Within r2SCAN, cubic K3Sb [Fm-3m, cubic] (at 3 gigapascals) is found to have an effective mass of electrons of 0.19 m₀. ordered Si0.5Ge2.5N4 [Pm, monoclinic] ((001) in-plane biaxial strain of -2.4%) was studied in PBEsol, where its effective mass of electrons equals 0.30 m₀. Within rev-vdW-DF2, SnHfO3 [R-3, rhombohedral] (+3% (0001) biaxial strain, out-of-plane dimension fixed) is found to have an effective mass of electrons of 0.90 m₀. Lu2TaNbO8 [Immm, orthorhombic] (ε_[001] = +1.2%, uniaxial) was studied in PBEsol (remark: doubtful), where its effective mass of electrons equals 0.95 m₀.